First-principles data

BBr3 + CH3 → BBr2 + CH3Br (abstraction, gas phase) by ωB97X-D3(BJ) => bond length r(B–Br) (reactant 1, reacting bond) 1.89 Å, B–Br Mayer bond order in the first reactant (reacting bond) 1.38, q_Hirshfeld(B) in the first reactant 0.09 e
exchange reaction BBr3(g) + BH3(g) → BHBr2(g) + BH2Br(g) by ωB97X-D3(BJ) => bond length r(B–Br) (reactant 1, reacting bond) 1.89 Å, B–Br Mayer bond order in the first reactant (reacting bond) 1.38, q_Hirshfeld(B) in the first reactant 0.09 e, R_B–H (reacting bond in reactant 2) 1.20 Å, MBO of the reacting B–H bond in reactant 2 0.98, Hirshfeld charge on B in the second reactant 0.18 e
gaseous BBr3(SMe2) by PBE0-D3(BJ) => r(B-Br) between the central atom and the ligand 1.989 Å, r(B-S) between the central atom and the ligand 1.964 Å, q_IAO of the central B -0.17 e, Bader charge of the central B atom 1.51 e
gaseous BBr2⁻, singlet, anion of: boron dibromide by ωB97X-D3(BJ) => center-to-ligand B-Br separation 2.094 Å, bond angle ∠(Br–B–Br) 102 degrees
gaseous BBr3⁻, doublet, anion of: boron tribromide by ωB97X-D3(BJ) => center-to-ligand B-Br separation 2.004 Å, bond angle ∠(Br–B–Br) 112 degrees
gaseous BBr2(SH)⁻, doublet, anion of: dibromo(sulfanyl)borane by ωB97X-D3(BJ) => center-to-ligand B-Br separation 2.010 Å, B–S distance 1.843 Å, bond angle ∠(Br–B–Br) 111 degrees, Br–B–S valence angle 117 degrees
saddle point for the gas-phase BBr3 + HI → BBr2I + HBr protonolysis reaction, on the S = 0 spin surface by ωB97X-D3(BJ) => length of the B-Br bond being cleaved 2.13 Å, B–Br Mayer BO (bond being broken) 0.87, length of the H-I bond being cleaved 1.87 Å, H–I Mayer BO (bond being broken) 0.52, r_B–I (forming bond) 2.34 Å, Mayer bond order of the incipient B···I bond 0.85
gas-phase insertion reaction of SiH2 with BBr3 giving BBr2SiH2Br by ωB97X-D3(BJ) => bond length r(B–Br) (reactant 1, reacting bond) 1.89 Å, B–Br Mayer bond order in the first reactant (reacting bond) 1.38, q_Hirshfeld(B) in the first reactant 0.09 e